Simulation summary

With RPBE at r²SCAN's lattice, we obtain for Sr on Hf's site next to interstitial H in HfO2 [Pca21] (charge -1, C1 symmetry) (remark: the structure may be metastable in r2SCAN) a bond length H-O (at the defect) of 0.978 Å and a distance H···O (to the nearest acceptor that the defect's H faces) of 2.035 Å.